{"formula": "Σ21 (111) twist grain boundary in diamond-cubic C", "xc": "PBEsol", "remark": "from thin grains and few k-points, so it can be tenths of an eV off", "highest occupied eigenvalue relative to the bulk VBM [eV]": -0.11, "lowest unoccupied level minus the bulk CBM [eV]": 0.17}
{"formula": "Σ21 (111) twist grain boundary in diamond-cubic Si", "xc": "r²SCAN", "remark": "from thin grains and few k-points, so it can be tenths of an eV off", "highest occupied eigenvalue relative to the bulk VBM [eV]": 0.01, "lowest unoccupied level minus the bulk CBM [eV]": 0.21}
{"formula": "(122) twin grain boundary in monoclinic HfO2", "xc": "PBEsol", "remark": "from thin grains and few k-points, so it can be tenths of an eV off", "highest occupied eigenvalue relative to the bulk VBM [eV]": 0.05, "lowest unoccupied level minus the bulk CBM [eV]": 0.11}